Computed values

With DFT-r2SCAN, we obtain for MgAcH$_5$ (Cmcm) a shortest Mg–H distance of 1.91 Å and a shortest Ac–H distance of 2.55 Å. With r2SCAN+U shifted to the HSE06 gap, we obtain for triple perovskite Ta$_2$NiSr$_3$O$_9$ a refractive index extrapolated to infinite wavelength of 2.03, an electronic dielectric constant of 4.11, an index of refraction at 589 nm of 2.07, a Δn (long-wavelength limit) of 0.013, a birefringence Δn at 589 nm of 0.014 and a V-number of 35.